rev-vdW-DF2 run on α-cristobalite SiO₂(101) slab bearing 4.9 single silanols (≡Si-OH) per square nanometer of surface, band of the Si-O stretch of O bonded to Hf and Si (mixed with the bend of OH bonded to Hf and Si; one mode per cell) at the reacting site after the step O-HfCl3* + N2H4 → O-HfCl2(NHNH2)* + HCl (earlier: HfCl4 binds at O-H and loses Cl as HCl), computational cell 1.6 nm² in area (remark: such values missed their lab check in r2SCAN+rVV10; the product may have lower forms) finished: harmonic normal-mode frequency = 1005 cm⁻¹
HSE06 at r2SCAN's lattice run on Si, substitutional N neighboring substitutional N (N_{Si}–N_{Si}), charge 0, D3d symmetry, local vibrational mode: the 2nd highest of 2, shared by the defect's N and N, 2-fold degenerate finished: harmonic vibrational frequency (64-site supercell, single k-point) = 684 cm⁻¹